{"compound": "HfO2", "space_group": "Pca21", "system": "F on O's site next to N on O's site, charge -1, spin 1/2, on the O site with 3 Hf at a mean 2.10 Å and the O site with 4 Hf at a mean 2.18 Å, about C1 symmetry, nucleus: F with 3 Hf at 2.15 to 2.31 Å, part of the defect, 2.15 Å from the atom with the most spin", "method": "DD-PBE0 on HSE06 geometries", "remark": "this charge is never the stable one; the electron may be partly the host's own", "¹⁹F isotropic hyperfine interaction A_iso [MHz]": -2.95, "anisotropic ¹⁹F hyperfine constant b (A∥ = a + 2b) [MHz]": 4.74, "∫(ρ↑ − ρ↓) dV over the atom's Voronoi cell [electrons]": 0.009}